Cd₅ZnS₂Te₄ [P3m1], neutral cadmium interstitial, supercell of 48 atoms by r2SCAN => largest shift of a host atom 0.190 Å
AuCu2Zn [I-4m2], (100) surface, 5.6 Å film by r2SCAN => density of states within about 0.2 eV of the Fermi level 0.306 states/eV per atom
rhombohedral UCaO₄, neutral interstitial fluorine atom, relative to the pure elements, supercell of 24 atoms by HSE06 (remark: doubtful: it includes the strain energy of another functional's geometry) => formation energy 0.96 eV
CaPtGa [P-6m2], neutral gallium on the calcium site, supercell of 36 atoms by PBEsol => density of states within about 0.4 eV of the Fermi level 0.544 states/eV per atom
BiMnSe₃(010) slab [P2₁/m], 5.5 Å thick by HISS => magnetic moment 0.67 μB per atom
HfCoAl₂ [P4/mmm] by HSE06 => density of states within about 0.4 eV of the Fermi level 0.394 states/eV per atom, spin polarisation near the Fermi level -24.25 %, largest spin moment on one atom 1.366 μB
PtCuZn3Sn2 [P63/mmc], neutral Zn-on-Sn antisite, 42-atom cell by rMS-RPBEl => density of states within about 0.4 eV of the Fermi level 0.255 states/eV per atom
Ga2GeO5 [Cmcm] by LAK => computed band gap 3.63 eV
Mo₄Cr₅ [I4/mmm], neutral vacant chromium site (14-fold site), supercell of 27 atoms by HSE06 => density of states within about 0.4 eV of the Fermi level 0.524 states/eV per atom
ordered HfS₁.₂₅Se₀.₅Te₀.₂₅ [Cm], substitutional bromine impurity at the sulfur site (site 2 of 5), on 1 of 20 sublattice sites by vdW-DF-C09 => density of states within about 0.4 eV of the Fermi level 0.232 states/eV per atom
RbMgIrCl₆(11-20) slab [P312], 12.5 Å thick by TASK => electron affinity 4.80 eV
Sc₄C₂F₃ [P-3m1], nanosheet, layer count 2 by HSE06+D3(BJ) => work function 3.46 eV